Calculated properties

We ran r²SCAN ΔSCF on r²SCAN+rVV10 geometries on a surface C atom (bonded to 3 H, and to C of the adsorbate; 1.6 Å above the adsorbate-free surface's top heavy atom) beside reacted EtCOOH (turned into C4H9O2 (with CH3 from the slab, on Si)) on amorphous SiO2 with 4.1 Si-CH3 groups/nm² (surface coverage 0.69 nm⁻²) (remark: its lab check passed, but had no case like this; one small patch, and a learned potential made the glass; other products may be lower) and found that its core-level C 1s binding energy (from the vacuum level of the adsorbate-free surface, calibrated to one measured line) is 289.92 eV.